First-principles data

Compound, Space group, Method, Remark, Highest zone-center phonon [cm-1]
Na2ZrF6, P-62m, PET-MAD-S 1.6 (machine-learned potential), without LO-TO splitting, 503